Calculated properties

PET-MAD-S 1.6 (machine-learned potential) predicts that Pd₆Au₃In₂Sb (Immm, #71) has an energy of formation of -0.4 eV per atom.
r2SCAN gives Cu₂SiSe₃ (Cmc2₁, #36) a theoretical widest gap near the Fermi level of 0.907 eV and a theoretical gap between filled and empty levels of 0.907 eV.
HSE06 gives a sheet of PtTeCl2 (P-1) (1 layer) an electron affinity of 5.3 eV.
HSE06 gives P substituting for Si (site 3 of 5) in GeSi5 (Cc) (1 in 60) a theoretical gap between filled and empty levels of 0.000 eV.
r2SCAN predicts that a neutral missing oxygen atom (V_O) (site 3 of 8) in ScAlNb₂O₈ (Cm, #8) (36-atom simulation cell) (remark: doubtful: the result may have an error that comes from the set-up or the analysis) has a largest spin moment on one atom of 0.599 μB.
PBEsol predicts that a neutral missing nitrogen atom (V_N) in Mg₂YSnN (P4/mmm, #123) (30-atom simulation cell) has a density of states within about 0.4 eV of the Fermi level of 0.207 states/eV per atom.
optPBE-vdW predicts that a neutral Fe interstitial in Ba2Fe2OSe2F2 (I4/mmm) (36-atom cell, from the pure elements) (remark: doubtful: it includes the strain energy of another functional's geometry) has a defect formation energy of 3.8 eV.
r2SCAN+SOC predicts that a neutral missing antimony atom (V_Sb) (next to 2 Al and 4 In) in ordered In₀.₇₅Al₀.₂₅Sb (P1̄, #2) (32-atom simulation cell) has a density of states within about 0.4 eV of the Fermi level of 0.460 states/eV per atom.
PBEsol gives YRuSn3 (I4mm) a density of states within about 0.4 eV of the Fermi level of 0.406 states/eV per atom.
r2SCAN gives Ag₂PbBr₄ (C2/m, #12) a mean electron mass of 0.46 electron masses.
HSE03 predicts that a (10-10) film of CoPt (about 9 Å thick) has a net moment of 1.2 μB per atom.
r2SCAN predicts that a 2D sheet of Bi₂O₂BrI (P4mm, #99) (1L nanosheet) has a hole mass (harmonic mean over directions) of 0.457 m_e.
r2SCAN gives a neutral missing platinum atom (V_Pt) in RuPtO₄ (I4₁md, #109) (24-atom simulation cell) a mean outward shift of the defect site's first shell of neighbours of 0.120 Å and a largest shift of a host atom of 0.236 Å.
PBEsol gives a (001) film of Pb2O3 (about 9 Å thick, with Si for the outermost Pb) an ionization potential of 5.9 eV.
MACE-MPA-0 (machine-learned potential) gives La₅Y₃Bi₄As₂Te₂ (Cm, #8) a shear modulus (Hill average) of 30.62 GPa, a Young's modulus (Hill average) of 76.81 GPa, a highest zone-centre vibration of the computed cell of 156.2 cm⁻¹, an energy of mixing from La4Bi2AsTe and Y4Bi2AsTe in the P2/m structure of 17.74 meV/atom, a Poisson's ratio (Hill average) of 0.254 and a longitudinal speed of sound in a polycrystal of 3.632 km/s.
PET-OMat-S (machine-learned potential) gives a neutral missing manganese atom (V_Mn) in Ag₂MnGeS₄ (I4̄, #82) (32-atom cell, chemical potentials of the pure elements) a defect formation energy of 2.1 eV.
r2SCAN gives substitutional niobium on the tantalum site (Nb_Ta) in Ta₄AlGe (P4/mcc, #124) (1/16 substitution) a substitution energy of -0.1 eV.
LDA predicts that the (001) surface of MnSe2O5 (C2/c) (12.7 Å film) has a largest spin moment on one atom of 4.781 μB.
LDA predicts that a 2D sheet of Hf₂SnSe₆ (P3̄1m, #162) (N = 2 layers) has an electron affinity of 5.9 eV.
HSE06 predicts that MgCd₅Se₄Te₂ (P3m1, #156) has a theoretical widest gap near the Fermi level of 1.082 eV and a theoretical gap between filled and empty levels of 1.082 eV.
PET-OMat-S (machine-learned potential) predicts that a neutral missing aluminum atom (V_Al) (12-fold site) in Ti₂CoAl₂ (I4mm, #107) (25-atom cell, chemical potentials of the pure elements) has a defect formation energy of 2.5 eV.
TASK predicts that the (112̄0) surface plane of AlBAs₂ (R3m, #160) (film 7.3 angstroms in thickness) has a theoretical smallest direct gap of 1.600 eV.
HSE06 gives substitutional iron on the tin site (Fe_Sn) in NbSnS₂Se₂ (P3̄m1, #164) (1/4 substitution) a density of states within about 0.4 eV of the Fermi level of 0.230 states/eV per atom and a largest spin moment on one atom of 1.239 μB.
r2SCAN predicts that Ba₃Mn₂CoO₉ (R3m, #160) has a lattice constant a of 5.645 Å and a lattice constant c of 20.78 Å.
PBEsol predicts that substitutional tantalum on the tin site (Ta_Sn) in stannite-type copper cadmium tin selenide (1/4 substitution) (remark: doubtful) has a net spin moment of the cell of 0.481 μB and a largest spin moment on one atom of 0.192 μB.
HSE06 predicts that the (112̄0) surface plane of Nb₂CN (P6₃/mmc, #194) (film 4.7 angstroms in thickness) (remark: doubtful: it includes the strain energy of another functional's geometry) has a surface energy of 2.6 J/m².
r2SCAN gives the (110) surface plane of Fe₄CoPd₂Ni (P4mm, #99) (film 3.7 angstroms in thickness) a net moment of 2.0 μB per atom.
PBEsol gives substitutional gallium on the magnesium site (Ga_Mg) in MgCu₂Zn₄ (I4/mmm, #139) (1/4 substitution) a density of states within about 0.4 eV of the Fermi level of 0.310 states/eV per atom.
LDA predicts that Y₂C₃N₆ (C2/m, #12) has a shear modulus (Hill average) of 49.19 GPa, a Young's modulus (Hill average) of 129.9 GPa and a Poisson's ratio (Hill average) of 0.320.
r2SCAN predicts that In₄AlGaAs₂Sb₄ (C222, #21) (remark: doubtful: the cell and its end members may not have kept one structure) has an energy of mixing from In2AlAsSb2 and In2GaAsSb2 in the F222 structure of -0.209 meV/atom.
PBEsol gives BaSrPdAl (R3m, #160) (remark: without LO-TO splitting) a top optical phonon of 269 cm⁻¹.
optB88-vdW predicts that a neutral missing cobalt atom (V_Co) in CoPtNi₃Al₃ (P4mm, #99) (32-atom cell, chemical potentials of the pure elements) (remark: doubtful: it includes the strain energy of another functional's geometry) has a defect formation energy of 1.0 eV.